DFT results

formula  space group  system  method  ΔEf [eV per atom]
CuLiSiTe4Tl2  Ima2  no spin  r²SCAN+rVV10  -0.35
Br2GeLa2  P-3m1  -  r²SCAN+D4  -1.75
CuHfO3 (copper hafnium oxide)  P-1  -  r²SCAN  -2.51
CuFeNiO5Sn  Pmn2_1  -  r²SCAN+U  -1.46
Ga2RuOS2  Pc  -  r²SCAN+rVV10  -0.95
IrO4Si  P1  no spin  r²SCAN  -1.92
Ba2Ni2PdO5 (barium nickel palladium oxide)  I-4m2  -  r²SCAN  -1.63
CoThCl6 (cobalt thorium chloride)  P2/c  -  r²SCAN+U+rVV10  -1.90
YGaO2 (yttrium gallium oxide)  P2_1/m  -  r²SCAN  -2.81
Nb7Ge3  Pnma  -  r²SCAN  -0.46
Ba2ZnZrS5 (barium zinc zirconium sulfide)  Cm  -  r²SCAN  -1.89
FO4Sn2V  P2_1/c  -  r²SCAN+rVV10  -2.18
Y2Si5 (yttrium silicide)  Pmmn  -  r²SCAN  -0.41
thortveitite-type chromium(II) diphosphate  -  -  r²SCAN+U  -2.33
NaOsWO6 (sodium osmium tungsten oxide)  R3  -  HSE06  -1.63
NaHgAs (sodium mercury arsenide)  P4/nmm  -  r²SCAN  -0.25